Formula & Symmetry & System & Theory & Remark & Result \\
\hline
ordered Ga$_{0.2}$Al$_{0.8}$As$_{0.4}$Sb$_{0.6}$ & #8 & - & mTASK & - & onset of strong absorption (10 per μm) 3.074 eV; reflectance at 589 nm 25.66 %; refractive index at 589 nm 3.052; extinction coefficient at 589 nm 0.035; refractive index at 193 nm 1.739; extinction coefficient at 193 nm 2.961 \\
ordered SrTe$_{1.5}$Se$_{1.5}$ & #8 & - & r2SCAN & - & onset of strong absorption (10 per μm) 1.715 eV; reflectance at 589 nm 44.63 %; refractive index at 589 nm 4.494; extinction coefficient at 589 nm 1.510; refractive index at 193 nm 1.513; extinction coefficient at 193 nm 1.715 \\
La$_2$W$_3$O$_{12}$ & #15 & - & r2SCAN & - & onset of strong absorption (10 per μm) 4.490 eV; reflectance at 589 nm 13.12 %; refractive index at 589 nm 2.136; extinction coefficient at 589 nm 0.000; refractive index at 193 nm 2.021; extinction coefficient at 193 nm 1.158 \\
ordered Au$_2$Si$_{0.5}$Ge$_{0.5}$O$_3$ & #1 & - & HSE06 & - & onset of strong absorption (10 per μm) 3.803 eV; reflectance at 589 nm 15.89 %; refractive index at 589 nm 2.326; extinction coefficient at 589 nm 0.004; refractive index at 193 nm 1.987; extinction coefficient at 193 nm 1.090 \\
Sr$_3$Nb$_2$O$_8$ & #166 & - & r2SCAN & - & onset of strong absorption (10 per μm) 5.632 eV; reflectance at 589 nm 10.96 %; refractive index at 589 nm 1.990; extinction coefficient at 589 nm 0.000; refractive index at 193 nm 2.203; extinction coefficient at 193 nm 1.106 \\
ZrMoWO$_8$ & #9 & - & PBEsol & - & onset of strong absorption (10 per μm) 3.361 eV; reflectance at 589 nm 19.51 %; refractive index at 589 nm 2.582; extinction coefficient at 589 nm 0.000; refractive index at 193 nm 2.062 \\
LaLuO$_3$ & #62 & - & PBEsol & - & onset of strong absorption (10 per μm) 4.534 eV; reflectance at 589 nm 15.43 %; refractive index at 589 nm 2.294; extinction coefficient at 589 nm 0.000; refractive index at 193 nm 2.806; extinction coefficient at 193 nm 1.007 \\
ScSbO4 & P21/c & - & r2SCAN & - & onset of strong absorption (10 per μm) 4.504 eV; reflectance at 589 nm 12.16 %; refractive index at 589 nm 2.071; extinction coefficient at 589 nm 0.000; refractive index at 193 nm 2.260; extinction coefficient at 193 nm 1.073 \\
ordered RbAlSe$_{0.5}$S$_{1.5}$ & #1 & - & PBEsol & - & onset of strong absorption (10 per μm) 4.142 eV; reflectance at 589 nm 13.82 %; refractive index at 589 nm 2.184; extinction coefficient at 589 nm 0.000; refractive index at 193 nm 2.323; extinction coefficient at 193 nm 1.668 \\
ScVO$_4$ & #63 & - & PBEsol & - & onset of strong absorption (10 per μm) 3.608 eV; reflectance at 589 nm 17.43 %; refractive index at 589 nm 2.434; extinction coefficient at 589 nm 0.000; refractive index at 193 nm 2.072; extinction coefficient at 193 nm 1.399 \\
stannite Cu$_2$CdGeS$_4$ & - & - & HSE06 & - & onset of strong absorption (10 per μm) 2.641 eV; reflectance at 589 nm 24.22 %; refractive index at 589 nm 2.915; extinction coefficient at 589 nm 0.242; refractive index at 193 nm 2.726; extinction coefficient at 193 nm 1.386 \\
Li2GeS3 & Imm2 & - & PBEsol & - & onset of strong absorption (10 per μm) 3.324 eV; reflectance at 589 nm 19.69 %; refractive index at 589 nm 2.590; extinction coefficient at 589 nm 0.114; refractive index at 193 nm 2.307; extinction coefficient at 193 nm 1.714 \\
Sn2PbGe2STe4 & P1 & - & mBJ & - & onset of strong absorption (10 per μm) 1.257 eV; reflectance at 589 nm 57.77 %; refractive index at 589 nm 4.667; extinction coefficient at 589 nm 3.476; refractive index at 193 nm 1.247; extinction coefficient at 193 nm 1.714 \\
Li$_{10}$CuAgO$_8$ & #12 & - & mBJ & - & onset of strong absorption (10 per μm) 2.788 eV; reflectance at 589 nm 13.15 %; refractive index at 589 nm 2.138; extinction coefficient at 589 nm 0.000; refractive index at 193 nm 1.416; extinction coefficient at 193 nm 0.048 \\
Ca$_4$GeS$_5$ & #79 & - & r²SCANh & - & onset of strong absorption (10 per μm) 3.401 eV; reflectance at 589 nm 18.61 %; refractive index at 589 nm 2.518; extinction coefficient at 589 nm 0.000; refractive index at 193 nm 1.784; extinction coefficient at 193 nm 1.557 \\
MgAg$_2$SiS$_4$ & #42 & - & HSE06 & - & onset of strong absorption (10 per μm) 4.278 eV; reflectance at 589 nm 15.31 %; refractive index at 589 nm 2.285; extinction coefficient at 589 nm 0.000; refractive index at 193 nm 2.506; extinction coefficient at 193 nm 1.103 \\
RbMgBO$_3$ & #198 & neutral interstitial B (B$_\text{i}$), 24-atom cell & r2SCAN & - & onset of strong absorption (10 per μm) 5.298 eV; reflectance at 589 nm 6.873 %; refractive index at 589 nm 1.711; extinction coefficient at 589 nm 0.003; refractive index at 193 nm 1.780; extinction coefficient at 193 nm 0.256 \\
ordered CuAl$_{0.5}$Ga$_{0.5}$Br$_4$ & #5 & - & evGW0@r²SCAN & - & onset of strong absorption (10 per μm) 4.601 eV; reflectance at 589 nm 10.00 %; refractive index at 589 nm 1.925; extinction coefficient at 589 nm 0.000; refractive index at 193 nm 2.612; extinction coefficient at 193 nm 0.293 \\
ordered IrAsTe$_{0.25}$Se$_{0.75}$ & #146 & - & HSE06 & - & onset of strong absorption (10 per μm) 2.698 eV; reflectance at 589 nm 36.68 %; refractive index at 589 nm 4.072; extinction coefficient at 589 nm 0.000; refractive index at 193 nm 2.201; extinction coefficient at 193 nm 2.653 \\
Be2Cu4SnGeS8 & C2 & - & PBEsol & doubtful: it relaxed to a cell whose proportions differ from the given one's by over 8% & onset of strong absorption (10 per μm) 1.499 eV; reflectance at 589 nm 25.29 %; refractive index at 589 nm 2.678; extinction coefficient at 589 nm 0.901; refractive index at 193 nm 2.485; extinction coefficient at 193 nm 1.658 \\
CdAl$_4$Sb$_3$AsSe & #6 & - & r2SCAN & - & onset of strong absorption (10 per μm) 2.587 eV; reflectance at 589 nm 31.43 %; refractive index at 589 nm 3.546; extinction coefficient at 589 nm 0.141; refractive index at 193 nm 1.158; extinction coefficient at 193 nm 2.379 \\
ordered KAlSe$_{1.5}$S$_{0.5}$ & #1 & - & HSE06 & - & onset of strong absorption (10 per μm) 4.960 eV; reflectance at 589 nm 11.10 %; refractive index at 589 nm 1.999; extinction coefficient at 589 nm 0.000; refractive index at 193 nm 2.563; extinction coefficient at 193 nm 1.120 \\
Bi$_2$YInO$_6$ & #7 & - & TPSSh & - & onset of strong absorption (10 per μm) 4.111 eV; reflectance at 589 nm 16.07 %; refractive index at 589 nm 2.338; extinction coefficient at 589 nm 0.000; refractive index at 193 nm 2.280; extinction coefficient at 193 nm 1.394 \\
SiO$_2$ & #1 & substitutional Be impurity at the Si site (Be$_\text{Si}$) (site 2 of 4), 1 in 8 & TASK & - & onset of strong absorption (10 per μm) 10.71 eV; reflectance at 589 nm 2.623 %; refractive index at 589 nm 1.194; extinction coefficient at 589 nm 0.301; refractive index at 193 nm 1.354; extinction coefficient at 193 nm 0.013 \\